Computed values

When wurtzite zinc telluride (space group P6_3mc, #186) is calculated with PBEsol, the formation energy from the elements is -0.40 eV atom⁻¹. As measured, ZnTe (F-43m) has a formation enthalpy of -117.57 kJ/mol.

When Cd substituting for Bi in demicheleite-(Br) (BiSBr) (space group Pnma) (1 in 8) is calculated with SevenNet-0+D3(BJ) (machine-learned potential), the substitution energy is 0.51 eV.

When the (11-20) surface of Si3CGe2 (space group P3m1) (9.1 Å film) is calculated with r2SCAN (remark: doubtful: it includes the strain energy of another functional's geometry), the surface energy γ is 0.68 J/m2.

We ran WC on the neutral hydrogen interstitial in silicon-XII (32-atom cell, μi = μi(pure element)) and found that its formation energy E_f is 0.62 eV.

We ran r2SCAN on orthorhombic ordered CdS0.8Se0.2 (space group Imm2, #44) and found that its volume is 26.1 Å³/atom.

When a sheet of monoclinic ordered MoSe0.5Te1.5 (space group P2_1/m, #11) (1L nanosheet) is calculated with r²SCAN+rVV10 (remark: doubtful), the E_vac − E_VBM is 5.29 eV.

When a neutral oxygen vacancy (site 6 of 8) in monoclinic Ag2O21Ta8 (space group C2/m, #12) (periodic cell with 31 atoms) is calculated with r2SCAN, the maximum atomic displacement in the host lattice is 0.171 Å.

When monoclinic AsB2N (010) (space group C2/m, #12) (5.2 Å thick layer) is calculated with PET-MAD-S 1.6 (machine-learned potential), the surface energy γ is 0.65 J/m2.

We ran PBE on a neutral cadmium vacancy in cubic spinel cadmium stannate (periodic cell with 28 atoms) and found that its total spin moment per cell is 2 μ_B and its highest spin moment of any atom is 0.214 μ_B.

We ran MACE-MPA-0 (machine-learned potential) on tetragonal AlC2Zr (110) (space group P4/mmm, #123) (6.8 Å thick layer) and found that its surface energy γ is 1.30 J/m2.

When neutral antisite germanium on the palladium sublattice in orthorhombic palladium monogermanide (supercell of 32 atoms, under germanium-rich conditions) is calculated with MACE-MPA-0 (machine-learned potential), the formation energy E_f is 0.99 eV.

We ran PBE on niobium on the tungsten site in orthorhombic MoSi6W2 (space group Fmmm, #69) (1/6 substitution) and found that its electronic DOS in a window of about ±0.4 eV centered on the Fermi energy is 0.179 states/eV per atom.